First-principles data

| Formula | Symmetry | Case | Theory | Remark | Largest on-site spin moment [μ_B] |
|---|---|---|---|---|---|
| Bi2AlFeO6 | R3 | -3% uniaxial strain along [0001] | mBJ | not the ground state | 4.120 |
| ordered W₀.₅Mo₀.₅VO₅ | - | ultrathin sheet, in-plane εxx = εyy = +1% | HSEsol | - | 1.029 |
| BCo₂V₄ | Fd3̄m | - | PBE | - | 0.390 |
| Ag₂Ge₃Li₂Mn | Pn3̄m | - | PBE | - | 3.980 |
| F₃N₃Ni₂Ti₂ | R3 | - | SCAN | - | 1.565 |
| CsCuN₂V | P4̄m2 | using the RbCuVN₂ cell parameters | LDA | doubtful | 0.295 |
| LiNiO₄Sb | Imma | - | r2SCAN | - | 1.660 |
| As₃Co₃Ni₂Sr | Cmcm | - | PBE | - | 0.000 |